{"compound": "δ-Ni2Si(100) (axes b < a < c), Ni-terminated, with an atomic Cl adlayer", "system": "supercell area of 1.05 nm²", "method": "r2SCAN+rVV10//rev-vdW-DF2", "remark": "not checked against measurements; the surface itself rearranges", "mean energy of formation per adsorbate from Cl2(g) at 9.6 per nm² [eV]": -1.82}
{"compound": "adsorbed HCOO on the (321) surface of molybdenum", "system": "supercell area of 1.11 nm²", "method": "rev-vdW-DF2", "remark": "at best metastable in rev-vdW-DF2; a forced packing, past saturation", "adlayer formation energy per adsorbate at 13.5 nm⁻², from H2O(g), CH4(g) and H2(g) [eV]": 1.25}
{"compound": "atomic I adlayer on Co(0001)", "system": "supercell area of 0.85 nm²", "method": "r2SCAN+rVV10//rev-vdW-DF2", "remark": "not checked against measurements; its magnetic state may differ from rev-vdW-DF2's", "mean energy of formation per adsorbate from I2(g) at 8.2 per nm² [eV]": -1.77}
{"compound": "adlayer of NbCp on Si-terminated NbSi2(10-12)", "system": "supercell area of 2.05 nm²", "method": "RPBE//rev-vdW-DF2", "remark": "not checked against measurements; the surface itself rearranges; lies above a mixture of thinner and denser layers in rev-vdW-DF2", "ΔEf per adsorbate at 4.4 nm^-2 vs. Nb(s), CH4(g), H2(g), mean [eV]": 6.39}
{"compound": "adsorbed acac layer on Al/Sc-terminated Al3Sc(111)", "system": "2.03 nm² cell, acac: acetylacetonate", "method": "rev-vdW-DF2", "remark": "not checked against measurements", "adlayer formation energy per adsorbate at 0.5 nm⁻², from CH4(g), H2O(g) and H2(g) [eV]": 2.88, "adlayer formation energy per adsorbate at 1.0 nm⁻², from CH4(g), H2O(g) and H2(g) [eV]": 2.93, "adlayer formation energy per adsorbate at 1.5 nm⁻², from CH4(g), H2O(g) and H2(g) [eV]": 2.99, "adlayer formation energy per adsorbate at 2.0 nm⁻², from CH4(g), H2O(g) and H2(g) [eV]": 3.00, "adlayer formation energy per adsorbate at 2.5 nm⁻², from CH4(g), H2O(g) and H2(g) [eV]": 3.11, "adlayer formation energy per adsorbate at 3.0 nm⁻², from CH4(g), H2O(g) and H2(g) [eV]": 3.21}
{"compound": "adsorbed Al(CH3) on the (211) surface of rhodium", "system": "supercell area of 1.07 nm²", "method": "RPBE//rev-vdW-DF2", "remark": "not checked against measurements", "ΔEf per adsorbate at 10.3 nm^-2 vs. Al(s), CH4(g), H2(g), mean [eV]": -0.60, "ΔEf per adsorbate at 11.2 nm^-2 vs. Al(s), CH4(g), H2(g), mean [eV]": -0.39}
{"compound": "CH2CHCH2 adlayer on the Ni/Si-terminated NiSi(010) surface (b < a < c)", "system": "supercell area of 1.16 nm²", "method": "optB88-vdW//rev-vdW-DF2", "remark": "not checked against measurements; lies above a mixture of thinner and denser layers in rev-vdW-DF2", "E_f per adsorbate at 6.1 nm⁻² (average, referenced to CH4(g) and H2(g)) [eV]": 2.67}
{"compound": "an adlayer of CH3C on Ru(10-15)", "system": "1.35 nm² cell", "method": "rev-vdW-DF2", "remark": "a forced packing, past saturation", "E_f per adsorbate at 12.6 nm⁻² (average, referenced to CH4(g) and H2(g)) [eV]": 2.03}
{"compound": "CHC/t-WSi2(112), Si-terminated surface", "system": "supercell area of 1.24 nm²", "method": "rev-vdW-DF2", "remark": "not checked against measurements; the surface itself rearranges", "E_f per adsorbate at 11.3 nm⁻² (average, referenced to CH4(g) and H2(g)) [eV]": 3.43, "E_f per adsorbate at 12.9 nm⁻² (average, referenced to CH4(g) and H2(g)) [eV]": 3.59}
{"compound": "an adlayer of NH2 on Si-terminated C54-TiSi2(111)", "system": "1.36 nm² cell", "method": "optB88-vdW//rev-vdW-DF2", "remark": "not checked against measurements", "E_f per adsorbate at 0.7 nm⁻² (average, referenced to NH3(g) and H2(g)) [eV]": -0.77}
{"compound": "an adlayer of acac on Co/Si-terminated CoSi(100)", "system": "1.17 nm² cell, acac: acetylacetonate", "method": "optB88-vdW//rev-vdW-DF2", "remark": "not checked against measurements", "adlayer formation energy per adsorbate at 0.9 nm⁻², from CH4(g), H2O(g) and H2(g) [eV]": 3.46, "adlayer formation energy per adsorbate at 1.7 nm⁻², from CH4(g), H2O(g) and H2(g) [eV]": 3.40, "adlayer formation energy per adsorbate at 2.6 nm⁻², from CH4(g), H2O(g) and H2(g) [eV]": 3.82, "adlayer formation energy per adsorbate at 3.4 nm⁻², from CH4(g), H2O(g) and H2(g) [eV]": 4.04, "adlayer formation energy per adsorbate at 4.3 nm⁻², from CH4(g), H2O(g) and H2(g) [eV]": 4.35, "adlayer formation energy per adsorbate at 5.1 nm⁻², from CH4(g), H2O(g) and H2(g) [eV]": 4.68}
{"compound": "an adlayer of atomic F on Ru/Si-terminated CsCl-type RuSi(110)", "system": "0.97 nm² cell", "method": "optB88-vdW//rev-vdW-DF2", "remark": "not checked against measurements; the surface itself rearranges", "mean energy of formation per adsorbate from F2(g) at 12.3 per nm² [eV]": -3.41}
{"compound": "adlayer of N(CH3)2 on the Si-terminated (110) surface of Mo3Si", "system": "supercell area of 1.35 nm²", "method": "rev-vdW-DF2", "remark": "not checked against measurements; a forced packing, past saturation", "adlayer formation energy per adsorbate at 6.7 nm⁻², from CH4(g), NH3(g) and H2(g) [eV]": 1.95, "adlayer formation energy per adsorbate at 7.4 nm⁻², from CH4(g), NH3(g) and H2(g) [eV]": 2.31}
{"compound": "adlayer of N(CH3)2 on the Si-terminated (10-12) surface of TaSi2", "system": "supercell area of 1.53 nm²", "method": "rev-vdW-DF2", "remark": "not checked against measurements; the surface itself rearranges", "adlayer formation energy per adsorbate at 4.6 nm⁻², from CH4(g), NH3(g) and H2(g) [eV]": 1.09, "adlayer formation energy per adsorbate at 5.2 nm⁻², from CH4(g), NH3(g) and H2(g) [eV]": 1.27, "adlayer formation energy per adsorbate at 5.9 nm⁻², from CH4(g), NH3(g) and H2(g) [eV]": 1.50}
{"compound": "an adlayer of atomic Ir on Si-terminated IrSi(011) (axes b < a < c)", "system": "1.57 nm² cell", "method": "RPBE//rev-vdW-DF2", "remark": "not checked against measurements", "mean formation energy per adsorbate at 0.6 per nm², against Ir(s) [eV]": 1.08, "mean formation energy per adsorbate at 17.8 per nm², against Ir(s) [eV]": 0.43, "mean formation energy per adsorbate at 19.1 per nm², against Ir(s) [eV]": 0.44}
{"compound": "an adlayer of atomic Ni on Ni(111)", "system": "0.85 nm² cell", "method": "r2SCAN+rVV10//rev-vdW-DF2", "remark": "not checked against measurements", "mean formation energy per adsorbate at 1.2 per nm², against Ni(s) [eV]": 1.26, "mean formation energy per adsorbate at 18.9 per nm², against Ni(s) [eV]": -0.02}
{"compound": "an adlayer of N(CH3)2 on Al-terminated Al3Ti(110)", "system": "1.4 nm² cell", "method": "rev-vdW-DF2", "remark": "not checked against measurements; lies above a mixture of thinner and denser layers in rev-vdW-DF2", "adlayer formation energy per adsorbate at 5.0 nm⁻², from CH4(g), NH3(g) and H2(g) [eV]": 1.23}
{"compound": "adsorbed NH on the (111) surface of platinum", "system": "supercell area of 1.29 nm²", "method": "RPBE//rev-vdW-DF2", "remark": "the surface itself rearranges; at best metastable in rev-vdW-DF2", "E_f per adsorbate at 14.0 nm⁻² (average, referenced to NH3(g) and H2(g)) [eV]": 2.45}
{"compound": "an adlayer of atomic C on Si-terminated tetragonal MoSi2(112)", "system": "1.24 nm² cell", "method": "RPBE//rev-vdW-DF2", "remark": "not checked against measurements; the surface itself rearranges", "E_f per adsorbate at 2.4 nm⁻² (average, referenced to CH4(g) and H2(g)) [eV]": 2.62, "E_f per adsorbate at 4.8 nm⁻² (average, referenced to CH4(g) and H2(g)) [eV]": 2.62}
{"compound": "an adlayer of atomic I on Al-terminated NiAl(100)", "system": "1.0 nm² cell", "method": "rev-vdW-DF2", "remark": "not checked against measurements", "mean energy of formation per adsorbate from I2(g) at 7.0 per nm² [eV]": -2.03, "mean energy of formation per adsorbate from I2(g) at 8.0 per nm² [eV]": -1.77, "mean energy of formation per adsorbate from I2(g) at 9.0 per nm² [eV]": -1.53}
{"compound": "layer of H atoms adsorbed on Sc/Si-terminated ScSi(010) (lattice constants c < a < b)", "system": "supercell area of 1.16 nm²", "method": "optB88-vdW//rev-vdW-DF2", "remark": "not checked against measurements", "mean energy of formation per adsorbate from H2(g) at 13.8 per nm² [eV]": -0.12, "mean energy of formation per adsorbate from H2(g) at 16.3 per nm² [eV]": -0.04, "mean energy of formation per adsorbate from H2(g) at 20.6 per nm² [eV]": 0.06}
{"compound": "an adlayer of CHC on Si-terminated TiSi(210) (axes b < c < a)", "system": "0.97 nm² cell", "method": "rev-vdW-DF2", "remark": "not checked against measurements; the surface itself rearranges; at best metastable in rev-vdW-DF2; lies above a mixture of thinner and denser layers in rev-vdW-DF2", "E_f per adsorbate at 8.2 nm⁻² (average, referenced to CH4(g) and H2(g)) [eV]": 3.37}
{"compound": "adlayer of Cp on Mo/N-terminated β-Mo2N(001)", "system": "supercell area of 1.08 nm²", "method": "RPBE//rev-vdW-DF2", "remark": "not checked against measurements; a forced packing, past saturation; the program warned about an electronic state", "E_f per adsorbate at 5.6 nm⁻² (average, referenced to CH4(g) and H2(g)) [eV]": 7.47}
{"compound": "layer of O adatoms on the (110) surface of RhAl with mixed Al-Rh termination", "system": "supercell area of 1.01 nm²", "method": "rev-vdW-DF2", "remark": "not checked against measurements; the surface itself rearranges", "mean energy of formation per adsorbate from O2(g) at 8.9 per nm² [eV]": -3.02, "mean energy of formation per adsorbate from O2(g) at 9.9 per nm² [eV]": -2.98, "mean energy of formation per adsorbate from O2(g) at 11.9 per nm² [eV]": -2.83}
{"compound": "RuAl(100)-Al surface carrying an atomic P adlayer", "system": "supercell area of 1.07 nm²", "method": "RPBE//rev-vdW-DF2", "remark": "not checked against measurements", "E_f per adsorbate at 16.7 nm⁻² (average, referenced to PH3(g) and H2(g)) [eV]": 0.03, "E_f per adsorbate at 22.3 nm⁻² (average, referenced to PH3(g) and H2(g)) [eV]": 0.46}
{"compound": "atomic B adlayer on Ir(211)", "system": "supercell area of 1.09 nm²", "method": "r2SCAN+rVV10//rev-vdW-DF2", "remark": "the surface itself rearranges", "E_f per adsorbate at 11.0 nm⁻² (average, referenced to BH3(g) and H2(g)) [eV]": -1.63, "E_f per adsorbate at 20.1 nm⁻² (average, referenced to BH3(g) and H2(g)) [eV]": -1.40}
{"compound": "atomic Si overlayer on NiSi2(111), Si-terminated surface", "system": "supercell area of 1.15 nm²", "method": "optB88-vdW//rev-vdW-DF2", "remark": "not checked against measurements; lies above a mixture of thinner and denser layers in rev-vdW-DF2", "E_f per adsorbate at 5.2 nm⁻² (average, referenced to SiH4(g) and H2(g)) [eV]": 0.06, "E_f per adsorbate at 10.4 nm⁻² (average, referenced to SiH4(g) and H2(g)) [eV]": 0.03, "E_f per adsorbate at 13.0 nm⁻² (average, referenced to SiH4(g) and H2(g)) [eV]": 0.04}
{"compound": "an adlayer of CH3CH(CH3)O on Al-terminated γ-TiAl(110)", "system": "1.37 nm² cell", "method": "r2SCAN+rVV10//rev-vdW-DF2", "remark": "not checked against measurements; the surface itself rearranges; the slab's lower magnetic state isn't used", "adlayer formation energy per adsorbate at 5.1 nm⁻², from CH4(g), H2O(g) and H2(g) [eV]": 1.19, "adlayer formation energy per adsorbate at 5.8 nm⁻², from CH4(g), H2O(g) and H2(g) [eV]": 1.44}
{"compound": "an adlayer of CH3O on Cu(111)", "system": "0.9 nm² cell", "method": "optB88-vdW//rev-vdW-DF2", "adlayer formation energy per adsorbate at 1.1 nm⁻², from CH4(g), H2O(g) and H2(g) [eV]": 0.80, "adlayer formation energy per adsorbate at 3.3 nm⁻², from CH4(g), H2O(g) and H2(g) [eV]": 0.84, "adlayer formation energy per adsorbate at 4.4 nm⁻², from CH4(g), H2O(g) and H2(g) [eV]": 0.85, "adlayer formation energy per adsorbate at 5.5 nm⁻², from CH4(g), H2O(g) and H2(g) [eV]": 0.88, "adlayer formation energy per adsorbate at 6.7 nm⁻², from CH4(g), H2O(g) and H2(g) [eV]": 0.90, "adlayer formation energy per adsorbate at 7.8 nm⁻², from CH4(g), H2O(g) and H2(g) [eV]": 0.94}
{"compound": "O* adlayer on Si-terminated ZrSi2(021) (cell axes c < a < b)", "system": "supercell area of 0.92 nm²", "method": "r2SCAN+rVV10//rev-vdW-DF2", "remark": "not checked against measurements", "mean energy of formation per adsorbate from O2(g) at 1.1 per nm² [eV]": -3.96, "mean energy of formation per adsorbate from O2(g) at 4.4 per nm² [eV]": -3.85}